Calculated properties

I on Te's site in YAgTe2 (space group P-421m) (in the growth that favours it most) was studied in r2SCAN+rVV10 with HSE06 band edges, where its defect formation energy at the valence band maximum (q = +1) equals 0.36 eV and its defect formation energy at the valence band maximum (q = 0) equals 1.79 eV.